Calculated properties

With Stillinger-Weber (force field), we obtain for Hg2Zn3S5 in R3m a lowest optical phonon at the zone centre (negative if imaginary) of 33.78 cm⁻¹. Calculations on tetragonal MgNi<sub>2</sub>Al in P4/mmm with vdW-DF-cx yield a lowest optical phonon at the zone centre (negative if imaginary) of 169.5 cm⁻¹. Calculations on tetragonal Mg<sub>3</sub>TaAu<sub>4</sub> in P4/mmm with MACE-MPA-0 (machine-learned potential) yield a lowest optical phonon at the zone centre (negative if imaginary) of 42.89 cm⁻¹. Calculations on trigonal IrSF in P3m1 with rev-vdW-DF2 yield a lowest optical phonon at the zone centre (negative if imaginary) of 223.3 cm⁻¹. Calculations on trigonal YGeTaO<sub>6</sub> in P-31c with SevenNet-l3i5 (machine-learned potential) yield a lowest optical phonon at the zone centre (negative if imaginary) of 87.05 cm⁻¹. Calculations on tetragonal EuMgAl<sub>3</sub> in I-4m2 with SevenNet-0 (machine-learned potential) yield a lowest optical phonon at the zone centre (negative if imaginary) of 81.04 cm⁻¹. Calculations on triclinic C<sub>10</sub>H<sub>10</sub>Cl<sub>2</sub>HgN<sub>6</sub>O<sub>2</sub> in P-1 (at 6 GPa) with r2SCAN+D3(BJ) yield a lowest optical phonon at the zone centre (negative if imaginary) of 26.28 cm⁻¹. Calculations on trigonal ordered AgCl<sub>0.5</sub>I<sub>0.5</sub> in P3m1 with PET-OMAD-S (machine-learned potential) yield a lowest optical phonon at the zone centre (negative if imaginary) of 18.06 cm⁻¹. Calculations on monoclinic AgSi<sub>2</sub>Sb<sub>2</sub>As in Cc with PET-OMat-S (machine-learned potential) yield a lowest optical phonon at the zone centre (negative if imaginary) of 29.81 cm⁻¹. Calculations on rhombohedral Ba<sub>4</sub>BiO<sub>6</sub> in R-3c with HSE06 yield a lowest optical phonon at the zone centre (negative if imaginary) of -522.5 cm⁻¹. Calculations on A-La<sub>2</sub>O<sub>3</sub> (+2% uniaxial strain along [11-20], other dimensions held) with PBEsol yield a lowest optical phonon at the zone centre (negative if imaginary) of 101.1 cm⁻¹, a mean electronic relative permittivity of 4.860 and a long-wavelength refractive index (mean over directions) of 2.204. Experiment gives unstrained La2O3 (P-3m1) an electronic permittivity of 4 (from refractive index squared) and a refractive index of 2.03 (at 589 nm, only one index listed). With PET-OMat-S (machine-learned potential), we obtain for rhombohedral Cr<sub>5</sub>Ga<sub>2</sub>C<sub>3</sub> in R-3m a lowest optical phonon at the zone centre (negative if imaginary) of 81.99 cm⁻¹. Calculations on hexagonal Mn<sub>2</sub>Co<sub>3</sub>Si in P6<sub>3</sub>/mmc with MACE-MPA-0 (machine-learned potential) yield a lowest optical phonon at the zone centre (negative if imaginary) of 91.92 cm⁻¹. With MACE-MPA-0 (machine-learned potential), we obtain for Ti3Mo2Al in P4/mmm a lowest optical phonon at the zone centre (negative if imaginary) of 96.28 cm⁻¹. With PET-MAD-S 1.6 (machine-learned potential), we obtain for tetragonal HfAgZn<sub>6</sub> in P4/mmm a lowest optical phonon at the zone centre (negative if imaginary) of 83.62 cm⁻¹. With SevenNet-l3i5 (machine-learned potential), we obtain for tetragonal CuAlOTe in P4/nmm a lowest optical phonon at the zone centre (negative if imaginary) of -74.89 cm⁻¹.